homogeneous gas reaction in which RhCl3 oxidatively adds HF to afford RhHCl3F by ωB97X-D3(BJ) => d(F–H) of the reacting bond in the second reactant 0.93 Å, MBO of the reacting F–H bond in reactant 2 0.97, Hirshfeld charge of the fluorine atom in the second reactant -0.22 e